Computed values

DFT (r2SCAN) gives CeNiRu2B2 (space group No. 65) a cell volume per atom of 12 Å^3/atom. DFT (r2SCAN) predicts that TaNiAu (space group No. 44) has a cell volume per atom of 15 Å^3/atom. DFT (r2SCAN) gives Zr5Ti5Ge6 (space group Amm2) a cell volume per atom of 18 Å^3/atom. DFT (r2SCAN) gives NiInCr4Se8 (space group No. 216) a cell volume per atom of 21 Å^3/atom. r²SCAN+rVV10 gives La6PtAs2Se3 (space group No. 12) a cell volume per atom of 29 Å^3/atom. DFT (r2SCAN) gives Mn3As7 (space group Im-3m) a cell volume per atom of 16 Å^3/atom. r²SCAN+U gives Bi2FePd3O8 (space group No. 2) a cell volume per atom of 13 Å^3/atom. DFT (r2SCAN) predicts that V6MnFe (space group I4/mmm) has a cell volume per atom of 13 Å^3/atom. DFT (r2SCAN) predicts that TlCdScF6 (space group Imma) has a cell volume per atom of 19 Å^3/atom. DFT (r2SCAN) gives Hf2ZnGe (space group No. 11) a cell volume per atom of 18 Å^3/atom. r²SCAN+rVV10 gives Cs2RbSr2Cl7 (space group No. 139) a cell volume per atom of 37 Å^3/atom. DFT (r2SCAN) predicts that Y6AgIn3 (space group No. 11) has a cell volume per atom of 27 Å^3/atom. DFT (r2SCAN) predicts that Sc4RhPd2Zn (space group No. 166) has a cell volume per atom of 18 Å^3/atom. DFT (r2SCAN) predicts that La7Pt3 (space group No. 186) has a cell volume per atom of 31 Å^3/atom. r²SCAN+rVV10 predicts that PdS6I2 (space group No. 2) has a cell volume per atom of 26 Å^3/atom. DFT (r2SCAN) predicts that Ca2RuZn2 (space group Immm) has a cell volume per atom of 22 Å^3/atom. DFT (r2SCAN) predicts that K5(AsO4)F2 (space group No. 38) has a cell volume per atom of 19 Å^3/atom. r²SCAN+rVV10 gives La4SiBiN (space group No. 63) a cell volume per atom of 29 Å^3/atom. r²SCAN+rVV10 predicts that RbCu2TcBr8 (space group No. 12) has a cell volume per atom of 29 Å^3/atom. DFT (r2SCAN) predicts that Nb2Mo2AlC3 (space group No. 194) has a cell volume per atom of 12 Å^3/atom. DFT (r2SCAN) gives TiAuZn (space group No. 194) a cell volume per atom of 16 Å^3/atom. DFT (r2SCAN) gives filled skutterudite CeRu4Sb12 a cell volume per atom of 24 Å^3/atom. DFT (r2SCAN) gives Hf4GeSb7 (space group No. 6) a cell volume per atom of 23 Å^3/atom. r²SCAN+U+rVV10 gives KCaVBr6 (space group No. 15) a cell volume per atom of 33 Å^3/atom.